Calculated properties

Formula; Space group; Method; Result
tetragonal CrRh4IrGa2; P4/mmm, No. 123; r2SCAN; D(E_F) with spin-orbit interaction 0.54 per eV per atom
orthorhombic PdRhO3; Cmmm, No. 65; r2SCAN; "opaque-surface solar absorptance α_sol 64 %; T_vis of a 10 nm film 38 %; bandwidth of hyperbolic dispersion 0.00 eV; mean imaginary part of the interband dielectric function from 800 to 2500 nm 11"
triclinic NaPbN; P-1, No. 2; r2SCAN; "shortest N–N distance 1.18 angstrom; d_NN(Na–N) 2.48 angstrom; shortest Pb–Pb distance 3.14 angstrom"
monoclinic TlUOBr4; C2/m, No. 12; r2SCAN+rVV10; "principal EFG component V_zz at the Tl site -1.22 ×10²¹ V/m²; thallium electric field gradient (EFG) asymmetry parameter 0.41; principal EFG component V_zz at the O site 2.36 ×10²¹ V/m²; oxygen electric field gradient (EFG) asymmetry parameter 0.12; size of the O NMR quadrupolar coupling C_Q 1.46 MHz; highest nuclear quadrupole resonance frequency of oxygen 0.437 MHz"
orthorhombic InCmS3; Pmc21, No. 26; r2SCAN; "electron effective mass m_n* (density of states) 1.3 m0; 300 K effective density of conduction-band states N_C 3.9e+19 cm⁻³; energy offset of the next same-spin conduction band 0.01 eV; hole effective mass m_h* 1.9 m0; valence band DOS mass 2.6 m0; effective density of states for holes at T = 300 K 1e+20 cm⁻³"
monoclinic Na2LiInF6; P21/c, No. 14; r2SCAN; "electron effective mass m_e* at 21° to [101] 0.67 m0; electron mass transverse to that direction 0.68 m0"
orthorhombic TaPdTe5; Cmcm, No. 63; r2SCAN+rVV10; "interband ε_2 at 0.5 eV 54; interband ε_2 at 0.75 eV 25; interband ε_2 at 1 eV 19; interband ε_2 at 1.25 eV 18; interband ε_2 at 1.5 eV 15; interband ε_2 at 2 eV 14"
triclinic Cs2Mo2O5(HAsO4)2·H2O; P-1, No. 2; r2SCAN; "E_above_hull 0.0 meV/atom; cohesive energy (E_coh) 4.50 eV per atom; theoretical density 3.85 g/cm³"
monoclinic C16H9N3O2; Cc, No. 9; r2SCAN+rVV10; "Bader volume averaged over C sites 10.1 Å3; Bader volume averaged over H sites 6.3 Å3; Bader volume averaged over O sites 17.2 Å3; Bader volume averaged over N sites 12.5 Å3"
monoclinic Y3Cu2Zn4; C2/m, No. 12; r2SCAN; "yttrium 4d occupation number per atom 2.5; barycentre of the filled part of the Y 4d band referenced to the Fermi energy -1.98 eV; copper 3d occupation number per atom 9.7; barycentre of the filled part of the Cu 3d band referenced to the Fermi energy -3.10 eV; zinc 3d occupation number per atom 9.9; barycentre of the filled part of the Zn 3d band referenced to the Fermi energy -7.26 eV"
monoclinic La2RuSn2; C2/m, No. 12; r2SCAN; "tin 5s occupation number per atom 1.3; barycentre of the filled part of the Sn 5s band referenced to the Fermi energy -7.35 eV; tin 5p occupation number per atom 2.7; barycentre of the filled part of the Sn 5p band referenced to the Fermi energy -2.20 eV"
orthorhombic Ti5Ge2Sb2; Cmce, No. 64; r2SCAN; "antimony 5s occupation number per atom 1.6; barycentre of the filled part of the Sb 5s band referenced to the Fermi energy -10.20 eV; antimony 5p occupation number per atom 3.7; barycentre of the filled part of the Sb 5p band referenced to the Fermi energy -3.54 eV"
YScPdPt; Amm2; r2SCAN; "bare plasma frequency ω_pl 4.29 eV; square root of the mean-square Fermi velocity 4.78 ×10⁵ m/s; λ × ρ_0 13.6 ×10⁻¹⁶ Ω m²; ω_p,min 3.26 eV; highest plasma frequency ω_p in any direction 4.90 eV; resistivity–mean free path product along the best axis 11.2 ×10⁻¹⁶ Ω m²"
tetragonal SrCa2YPd; P4/mmm, No. 123; r2SCAN; "optical absorption per unit volume of a small spherical particle in water between 400 and 700 nm 48 μm²/μm³; optical absorption per unit volume of a small spherical particle in water between 700 and 1350 nm 7.0 μm²/μm³"
rhombohedral cesium hexafluorophosphate; R-3, No. 148; HSE06; "calculated direct band gap 10.01 eV; calculated band gap in the presence of spin-orbit coupling 9.99 eV"
monoclinic Cu5(NH3)4(CN)6; P21/c, No. 14; r2SCAN+rVV10 shifted to the HSE06 gap; "static refractive index n(0) 1.82; electronic part of the relative permittivity (ε_el) 3.31; refractive index at 589 nm 1.87; long-wavelength Δn 0.287; refractive-index anisotropy at 589 nm 0.308; Abbe number (ν_d) 25"
orthorhombic SrIn3; Cmcm, No. 63; r2SCAN; "interband ε_2 at 3 eV 12; interband ε_2 at 5 eV 3.0"
tetragonal CaRh2As2; P4/nmm, No. 129; r2SCAN; "optical absorption per unit volume of a small spherical particle in water between 400 and 700 nm 25 μm²/μm³; optical absorption per unit volume of a small spherical particle in water between 700 and 1350 nm 6.1 μm²/μm³"
triclinic FeV2S4; P1, No. 1; r2SCAN; "iron 3d occupation number per atom 6.3; Fe 3d-band center vs. VBM (occupied states) -3.97 eV; vanadium 3d occupation number per atom 3.7; V 3d-band center vs. VBM (occupied states) -2.24 eV; sulfur 3p occupation number per atom 4.7; S 3p-band center vs. VBM (occupied states) -3.94 eV"
tetragonal MgCoIn4; I4/mcm, No. 140; r2SCAN; theoretical density 7.05 g/cm³
cubic ZnIn2; Fm-3m, No. 225; r2SCAN; "spectral position of the reflectivity minimum 410 nm; reflectivity at the bottom of the spectral dip 73 %"
tetragonal BaAu2AlGe; P4/nmm, No. 129; r2SCAN; "Ba 5d contribution to N(E_F) in states per eV per Ba atom 0.54; Au 5d contribution to N(E_F) in states per eV per Au atom 0.11; Al 3p contribution to N(E_F) in states per eV per Al atom 0.52; Ge 4s contribution to N(E_F) in states per eV per Ge atom 0.035; Ge 4p contribution to N(E_F) in states per eV per Ge atom 0.62"
trigonal arsenic; P-3m1, No. 164; r2SCAN+rVV10; "arsenic 4s occupation number per atom 1.8; barycentre of the filled part of the As 4s band referenced to the Fermi energy -11.17 eV; arsenic 4p occupation number per atom 3.2; barycentre of the filled part of the As 4p band referenced to the Fermi energy -4.12 eV"
orthorhombic Y2Zn3; Immm, No. 71; r2SCAN; "ε′(633 nm) -12; imaginary part of the dielectric function at 633 nm 13"